Computed values

Calculations on InAlO$_3$ (C2/m) with DFT (PBEsol) yield a mean interatomic distance between indium and its 6 nearest neighbouring atoms of 2.175 angstrom.

Calculations on Sc$_2$InN$_3$ (Immm) with r2SCAN meta-GGA yield a mean interatomic distance between indium and its 6 nearest neighbouring atoms of 2.319 angstrom.

With r2SCAN meta-GGA, we obtain for ScInN$_2$ (Cm) a mean interatomic distance between indium and its 6 nearest neighbouring atoms of 2.321 angstrom.

Calculations on NaInSi$_2$O$_6$ pyroxene with DFT (PBE) yield a mean interatomic distance between indium and its 6 nearest neighbouring atoms of 2.182 angstrom.

Calculations on YInSc$_2$N$_4$ (Pmm2) with DFT-LDA yield a mean interatomic distance between indium and its 6 nearest neighbouring atoms of 2.336 angstrom.

With DFT (PBE), we obtain for ScIn2AlN4 (Pmmm) a mean interatomic distance between indium and its 6 nearest neighbouring atoms of 2.268 angstrom.

Calculations on InGa$_3$Al$_2$As$_2$Sb$_4$ (C2) with r2SCAN meta-GGA yield a mean interatomic distance between indium and its 6 nearest neighbouring atoms of 2.993 angstrom and a mean interatomic distance between gallium and its 6 nearest neighbouring atoms of 2.896 angstrom.

Calculations on Sc$_2$AlIn$_2$GaN$_6$ (C2) with DFT-LDA yield a mean interatomic distance between indium and its 6 nearest neighbouring atoms of 2.264 angstrom and a mean interatomic distance between gallium and its 6 nearest neighbouring atoms of 2.189 angstrom.